DFT results

Calculations on an O atom (neighbours Zn at 1.99 Å (which has 5 O), In at 2.07 Å (5 O), In at 2.10 Å (6 O); 3.23 Å from the defect) at an O vacancy (charge +1; the missing O was bonded to 1 In and 2 Ga; nearest metals Ga at 1.7 Å, In at 2.0 Å, Ga at 2.4 Å, Zn at 2.7 Å and Ga at 3.6 Å) in amorphous In-Ga-Zn oxide (In:Ga:Zn = 1:2:1) with DFT-r2SCAN (remark: not checked against measurements; a learned potential made the glass; this form is never the stable one in HSE06) yield an isotropic hyperfine interaction constant of the ¹⁷O nucleus of -26.1 MHz, a principal ¹⁷O HFCC (smallest in magnitude) of -17.3 MHz, an intermediate-magnitude principal component of the oxygen-17 hyperfine interaction of -17.6 MHz and a principal ¹⁷O hyperfine coupling constant of largest magnitude of -43.5 MHz.
With DFT-r2SCAN, we obtain for an O atom (neighbours Zn at 1.92 Å (which has 4 O), Zn at 1.95 Å (4 O), In at 2.04 Å (2 O); 3.54 Å from the defect) at an O vacancy holding one H (charge 0; as H on metal; the missing O was bonded to 2 In and 1 Ga; nearest metals Ga at 1.8 Å, In at 2.0 Å, In at 3.0 Å, Zn at 3.1 Å and In at 3.8 Å) in InGaZnO4 in a low-density amorphous state at 4.75 g/cm³ (remark: not checked against measurements; a learned potential made the glass; this form is never the stable one in HSE06) an isotropic hyperfine interaction constant of the ¹⁷O nucleus of -59.0 MHz, a principal ¹⁷O HFCC (smallest in magnitude) of -35.0 MHz, an intermediate-magnitude principal component of the oxygen-17 hyperfine interaction of -35.0 MHz and a principal ¹⁷O hyperfine coupling constant of largest magnitude of -106 MHz.
Calculations on an O atom (neighbours Ga at 1.85 Å (which has 3 O), Ga at 1.87 Å (4 O), In at 2.13 Å (5 O); 3.13 Å from the defect) at an O vacancy holding one H (charge 0; as H on metal; the missing O was bonded to 2 Ga and 1 Zn; nearest metals Ga at 1.7 Å, Ga at 1.8 Å, Zn at 2.0 Å, Ga at 3.5 Å and Zn at 3.6 Å) in a-In–Ga–Zn–O with cation ratio In:Ga:Zn = 1:3:2 with DFT-r2SCAN (remark: not checked against measurements; a learned potential made the glass; this form is never the stable one in HSE06) yield an isotropic hyperfine interaction constant of the ¹⁷O nucleus of -56.2 MHz, a principal ¹⁷O HFCC (smallest in magnitude) of -44.6 MHz, an intermediate-magnitude principal component of the oxygen-17 hyperfine interaction of -45.2 MHz and a principal ¹⁷O hyperfine coupling constant of largest magnitude of -78.7 MHz.
Calculations on an O atom (neighbours Zn at 2.00 Å (which has 5 O), Zn at 2.00 Å (4 O), Zn at 2.07 Å (4 O), In at 2.12 Å (3 O); 4.07 Å from the defect) at an O vacancy holding one H (charge 0; as H on metal; the missing O was bonded to 2 In and 2 Zn; nearest metals Zn at 1.9 Å, Zn at 2.1 Å, In at 2.1 Å, In at 2.3 Å and In at 3.7 Å) in amorphous In-Ga-Zn oxide (In:Ga:Zn = 5:1:6) with DFT-r2SCAN (remark: not checked against measurements; a learned potential made the glass; this form is never the stable one in HSE06) yield an isotropic hyperfine interaction constant of the ¹⁷O nucleus of -18.5 MHz, a principal ¹⁷O HFCC (smallest in magnitude) of -5.1 MHz, an intermediate-magnitude principal component of the oxygen-17 hyperfine interaction of -5.2 MHz and a principal ¹⁷O hyperfine coupling constant of largest magnitude of -45.1 MHz.
Calculations on an O atom (neighbours Ga at 1.84 Å (which has 4 O), In at 2.07 Å (4 O), In at 2.26 Å (7 O); 2.46 Å from the defect) at an O vacancy (charge +1; the missing O was bonded to 1 In, 1 Ga and 1 Zn; nearest metals Zn at 1.8 Å, In at 1.9 Å, Ga at 2.4 Å, Zn at 3.0 Å and In at 3.3 Å) in amorphous In-Ga-Zn oxide (In:Ga:Zn = 2:1:2) with DFT-r2SCAN (remark: not checked against measurements; a learned potential made the glass; this form is never the stable one in HSE06) yield an isotropic hyperfine interaction constant of the ¹⁷O nucleus of -50.4 MHz, a principal ¹⁷O HFCC (smallest in magnitude) of -38.5 MHz, an intermediate-magnitude principal component of the oxygen-17 hyperfine interaction of -38.8 MHz and a principal ¹⁷O hyperfine coupling constant of largest magnitude of -73.8 MHz.
Calculations on an O atom (neighbours Ga at 1.86 Å (which has 5 O), Zn at 2.01 Å (4 O), In at 2.19 Å (6 O), In at 2.52 Å (6 O); 2.33 Å from the defect) at interstitial H (charge 0; as H on metal; nearest metals Zn at 1.8 Å, In at 2.0 Å, In at 2.7 Å, Zn at 2.9 Å and Zn at 3.6 Å) in amorphous In-Ga-Zn oxide (In:Ga:Zn = 5:1:3) with HSE06 on r2SCAN geometries (remark: a learned potential made the glass; the structure isn't a minimum in HSE06; this form is never the stable one in HSE06) yield an isotropic hyperfine interaction constant of the ¹⁷O nucleus of -28.9 MHz, a principal ¹⁷O HFCC (smallest in magnitude) of -12.3 MHz, an intermediate-magnitude principal component of the oxygen-17 hyperfine interaction of -12.5 MHz and a principal ¹⁷O hyperfine coupling constant of largest magnitude of -61.8 MHz.
With HSE06 on r2SCAN geometries, we obtain for an O atom (neighbours Ga at 1.83 Å (which has 4 O), Ga at 1.97 Å (5 O), In at 2.11 Å (4 O); 5.81 Å from the defect) at an O vacancy holding one H (charge 0; as H on metal; the missing O was bonded to 3 Ga; nearest metals Ga at 1.8 Å, Ga at 1.8 Å, Ga at 2.4 Å, Ga at 3.4 Å and Ga at 3.5 Å) in amorphous oxide of In and Ga in the atomic ratio 1:5 (remark: not checked against measurements; a learned potential made the glass; this form is never the stable one in HSE06) an isotropic hyperfine interaction constant of the ¹⁷O nucleus of -51.6 MHz, a principal ¹⁷O HFCC (smallest in magnitude) of -38.1 MHz, an intermediate-magnitude principal component of the oxygen-17 hyperfine interaction of -38.6 MHz and a principal ¹⁷O hyperfine coupling constant of largest magnitude of -78.0 MHz.
With LAK on r2SCAN geometries, we obtain for an O atom (neighbours Ga at 1.82 Å (which has 3 O), Ga at 1.87 Å (5 O), Ga at 1.93 Å (5 O); 6.1 Å from the defect) at an O vacancy holding one H (charge 0; as H on metal; the missing O was bonded to 3 Ga; nearest metals Ga at 1.8 Å, Ga at 1.8 Å, Ga at 1.9 Å, Ga at 3.1 Å and Ga at 3.7 Å) in amorphous Ga2O3 (a-Ga2O3) (remark: not checked against measurements; a learned potential made the glass; this form is never the stable one in HSE06) an isotropic hyperfine interaction constant of the ¹⁷O nucleus of -64.1 MHz, a principal ¹⁷O HFCC (smallest in magnitude) of -53.4 MHz, an intermediate-magnitude principal component of the oxygen-17 hyperfine interaction of -53.5 MHz and a principal ¹⁷O hyperfine coupling constant of largest magnitude of -85.4 MHz.